Computed values

r2SCAN+rVV10 predicts that Cu3Zn(OH)6Cl2 (P-3m1) has an on-site magnetic moment m_Cu of 0.70 μB and an on-site magnetic moment m_O of 0.07 μB.
r2SCAN+rVV10 gives K2U2VSe6 (C2/m) an on-site magnetic moment m_U of 2.13 μB and an on-site magnetic moment m_V of 2.36 μB.
r²SCAN predicts that CoPt2Zn (P4/mmm) has an on-site magnetic moment m_Co of 2.23 μB and an on-site magnetic moment m_Pt of 0.20 μB.
r²SCAN predicts that La6Al2Ge (P-62m) has an on-site magnetic moment m_Al of -0.11 μB and an on-site magnetic moment m_Ge of -0.04 μB.